DFT results

Task: estimate the PET-MAD, on structures that it relaxed and DFT didn't result for a (107)-oriented Ce2Ga10Ni surface (space group I4/mmm) (remark: on (107), next to Ce and Ga).
Answer: dissociative adsorption barrier of gas-phase N2 (MLIP, on MLIP-relaxed structures) 1.72 eV, dissociation barrier of adsorbed N2 (MLIP, on MLIP-relaxed structures) 2.02 eV, MLIP transition-state energy for N2 dissociation on MLIP-relaxed structures 1.72 eV and dissociative adsorption energy of N2 with fragments on neighboring sites, relaxed and evaluated with a machine-learned potential 0.41 eV

Q: What does PET-MAD, on structures that it relaxed and DFT didn't give for the (114) surface of Mn5In2Si (space group I4/mmm) (remark: on the second side of (114), with the saddle 1.35 eV below the gas)?
A: The dissociative adsorption barrier of gas-phase N2 (MLIP, on MLIP-relaxed structures) is 0.00 eV.

Q: What does PET-MAD, on structures that it relaxed and DFT didn't give for a (201)-oriented B2Cr3 surface (space group P4/mbm) (remark: on (201), next to B and Cr)?
A: The dissociative adsorption barrier of gas-phase N2 (MLIP, on MLIP-relaxed structures) is 0.25 eV, the dissociation barrier of adsorbed N2 (MLIP, on MLIP-relaxed structures) is 0.90 eV, the MLIP transition-state energy for N2 dissociation on MLIP-relaxed structures is 0.248 eV and the dissociative adsorption energy of N2 with fragments on neighboring sites, relaxed and evaluated with a machine-learned potential is -1.74 eV.

Q: What does PET-MAD, on structures that it relaxed and DFT didn't give for a (10-1)-oriented Co2In5Zr4 surface (space group P2/m) (remark: on (10−1), next to In and Zr)?
A: The dissociative adsorption barrier of gas-phase N2 (MLIP, on MLIP-relaxed structures) is 1.42 eV, the dissociation barrier of adsorbed N2 (MLIP, on MLIP-relaxed structures) is 1.79 eV, the MLIP transition-state energy for N2 dissociation on MLIP-relaxed structures is 1.42 eV and the dissociative adsorption energy of N2 with fragments on neighboring sites, relaxed and evaluated with a machine-learned potential is 0.48 eV.